Simulation summary

At the r2SCAN level, a Zn atom (bonded to 4 O; 2.78 Å from the defect) at interstitial H (charge -1; as a hydroxyl; nearest metals Zn at 2.6 Å, Ga at 2.6 Å, Zn at 2.7 Å, Zn at 2.8 Å and Ga at 2.9 Å) in amorphous GaZnO_x (Ga/Zn = 1/1) (remark: such values missed their lab check; a learned potential made the glass; metals trap two of the electrons; the sign means little, as η is near 1) shows a quadrupole coupling C_Q of ⁶⁷Zn of 28.7 MHz and a field-gradient asymmetry η of 0.91.
At the LAK on r²SCAN geometries level, a Zn atom (bonded to 4 O; 3.62 Å from the defect) at an O vacancy holding one H (charge -1; as H on metal; the missing O was bonded to 3 In and 2 Zn; nearest metals In at 1.8 Å, Zn at 2.1 Å, In at 2.3 Å, In at 2.8 Å and Zn at 2.9 Å) in amorphous InZnO_x (In/Zn = 1/2) (remark: such values missed their lab check; a learned potential made the glass; it may ionize in a larger cell; metals trap two of the electrons, and in HSE06 such forms are almost never as stable as charge +1; the sign means little, as η is near 1) shows a quadrupole coupling C_Q of ⁶⁷Zn of 5.5 MHz.
According to r2SCAN, a Zn atom (bonded to 4 O; 2.44 Å from the defect) at an O vacancy holding one H (charge -1; as H on metal; the missing O was bonded to 1 Ga and 3 Zn; nearest metals Zn at 1.3 Å, Ga at 1.7 Å, Zn at 2.0 Å, Zn at 2.1 Å and Zn at 3.2 Å) in amorphous Ga-Zn oxide (Ga:Zn = 1:2) (remark: such values missed their lab check; a learned potential made the glass; it may ionize in a larger cell; metals trap two of the electrons, and in HSE06 such forms are almost never as stable as charge +1; the sign means little, as η is near 1) has a quadrupole coupling C_Q of ⁶⁷Zn of -28.8 MHz and a field-gradient asymmetry η of 0.95.
According to LAK on r²SCAN geometries, a Zn atom (bonded to 4 O at 1.93 to 2.01 Å) in amorphous GaZnO_x (Ga/Zn = 1/5) (melt-quench model no. 7, without defects) (remark: such values missed their lab check; a learned potential made the glass) has a quadrupole coupling C_Q of ⁶⁷Zn of 27.8 MHz.
At the r2SCAN level, a Zn atom (bonded to 4 O; to 5 O without the defect; 2.40 Å from the defect) at an O vacancy (charge +2; the missing O was bonded to 2 In and 2 Zn; nearest metals Zn at 2.3 Å, Zn at 2.4 Å, In at 2.4 Å, In at 2.7 Å and Zn at 2.9 Å) in amorphous InZnO_x (In/Zn = 1/5) (remark: such values missed their lab check; a learned potential made the glass) shows a quadrupole coupling C_Q of ⁶⁷Zn of 18.3 MHz and a field-gradient asymmetry η of 0.68.
According to r2SCAN, a Zn atom (bonded to 4 O; to 5 O without the defect; 2.61 Å from the defect) at an O vacancy (charge 0; the missing O was bonded to 1 Ga and 3 Zn; nearest metals Zn at 1.5 Å, Ga at 2.2 Å, Zn at 2.4 Å, Zn at 2.6 Å and Ga at 3.1 Å) in a-InGaZnO (In:Ga:Zn = 1:3:6) (remark: such values missed their lab check; a learned potential made the glass; it may ionize in a larger cell) has a quadrupole coupling C_Q of ⁶⁷Zn of 29.9 MHz and a field-gradient asymmetry η of 0.35.
At the r2SCAN level, a Zn atom (bonded to 4 O; 3.19 Å from the defect) at an O vacancy (charge +2; the missing O was bonded to 2 In and 2 Zn; nearest metals Zn at 2.3 Å, Zn at 2.4 Å, In at 2.5 Å, In at 2.6 Å and Zn at 2.9 Å) in amorphous InZnO_x (In/Zn = 1/3) (remark: such values missed their lab check; a learned potential made the glass; the sign means little, as η is near 1) shows a quadrupole coupling C_Q of ⁶⁷Zn of -15.9 MHz and a field-gradient asymmetry η of 0.93.
At the HSE06 on r²SCAN geometries level, a Zn atom (bonded to 5 O; to 4 O without the defect; 2.51 Å from the defect) at interstitial H (charge -1; as a hydroxyl; nearest metals Zn at 2.4 Å, Zn at 2.5 Å, Ga at 2.9 Å, Ga at 3.2 Å and In at 3.3 Å) in amorphous In-Ga-Zn oxide (In:Ga:Zn = 3:1:2) (remark: such values missed their lab check; a learned potential made the glass; it may ionize in a larger cell; metals trap two of the electrons, and in HSE06 such forms are almost never as stable as charge +1; includes a lasting rearrangement of the glass) shows a quadrupole coupling C_Q of ⁶⁷Zn of 25.4 MHz.
According to r2SCAN, a Zn atom (bonded to 5 O; 3.86 Å from the defect) at an O vacancy holding one H (charge -1; as H on metal; the missing O was bonded to 1 In, 1 Ga and 1 Zn; nearest metals Ga at 1.8 Å, Zn at 1.9 Å, Zn at 2.5 Å, In at 2.7 Å and Ga at 3.6 Å) in a-InGaZnO (In:Ga:Zn = 2:1:2) (remark: such values missed their lab check; a learned potential made the glass; it may ionize in a larger cell; metals trap two of the electrons, and in HSE06 such forms are almost never as stable as charge +1; the sign means little, as η is near 1) has a quadrupole coupling C_Q of ⁶⁷Zn of 8.9 MHz and a field-gradient asymmetry η of 0.96.
According to LAK on r²SCAN geometries, a Zn atom (bonded to 4 O; 3.46 Å from the defect) at an O vacancy holding one H (charge +1; as H on metal; the missing O was bonded to 2 Ga and 1 Zn; nearest metals Ga at 1.7 Å, Zn at 2.1 Å, Ga at 2.4 Å, Zn at 3.5 Å and Zn at 3.6 Å) in a-InGaZnO (In:Ga:Zn = 1:1:2) (remark: such values missed their lab check; a learned potential made the glass) has a quadrupole coupling C_Q of ⁶⁷Zn of -11.7 MHz.
According to r2SCAN, a Zn atom (bonded to 4 O; 3.75 Å from the defect) at two interstitial H from a split H2 (charge 0; as one H on metal and a hydroxyl; the metals nearest to either H are Zn at 1.7 Å, In at 2.1 Å, In at 2.6 Å, In at 2.8 Å and In at 2.9 Å) in amorphous InZnO_x (In/Zn = 2/1) (remark: such values missed their lab check; a learned potential made the glass) has a quadrupole coupling C_Q of ⁶⁷Zn of 20.6 MHz and a field-gradient asymmetry η of 0.85.
At the r²SCAN with semicore states level, a Zn atom (bonded to 4 O at 1.92 to 2.03 Å) (the 3rd highest in coupling of 3 such) in amorphous InZnO_x (In/Zn = 1/1) (melt-quench model no. 7, without defects) (remark: such values missed their lab check; a learned potential made the glass) shows a quadrupole coupling C_Q of ⁶⁷Zn of -23.4 MHz.
At the LAK on r²SCAN geometries level, a Zn atom (bonded to 5 O at 1.94 to 2.30 Å) in amorphous In-Ga-Zn oxide (In:Ga:Zn = 2:1:3) (defect-free, quenched sample 4) (remark: such values missed their lab check; a learned potential made the glass) shows a quadrupole coupling C_Q of ⁶⁷Zn of -19.7 MHz.
At the LAK on r²SCAN geometries level, a Zn atom (bonded to 4 O at 1.91 to 2.03 Å) (the higher in coupling of 2 such) in amorphous GaZnO_x (Ga/Zn = 2/1) (melt-quench model no. 4, without defects) (remark: such values missed their lab check; a learned potential made the glass) shows a quadrupole coupling C_Q of ⁶⁷Zn of 24.2 MHz.
At the LAK on r²SCAN geometries level, a Zn atom (bonded to 5 O at 1.99 to 2.15 Å) in amorphous InZnO_x (In/Zn = 5/1) (melt-quench model no. 3, without defects) (remark: such values missed their lab check; a learned potential made the glass) shows a quadrupole coupling C_Q of ⁶⁷Zn of -11.6 MHz.
At the r²SCAN with semicore states level, a Zn atom (bonded to 5 O at 1.95 to 2.33 Å) in amorphous GaZnO_x (Ga/Zn = 5/1) (melt-quench model no. 4, without defects) (remark: such values missed their lab check; a learned potential made the glass; the sign means little, as η is near 1) shows a quadrupole coupling C_Q of ⁶⁷Zn of -14.1 MHz.